Calculated properties

crystal & symmetry & case & functional & surface energy [J/m2] \\
\hline
orthorhombic SnBaSb₂ & Pnma, no. 62 & (100) face & r2SCAN+rVV10 & 0.40 \\
cubic ordered Mg₀.₇₅Hg₀.₂₅O & Pm3̄m, no. 221 & (211) face & r2SCAN+rVV10 & 0.67 \\
rhombohedral SnIn₄Se₈ & R3m, no. 160 & (112̄0) face & r2SCAN+rVV10 & 0.44 \\
tetragonal CsPO₂N₂H₄ & P4₃2₁2, no. 96 & (205) face & r²SCAN & 0.22 \\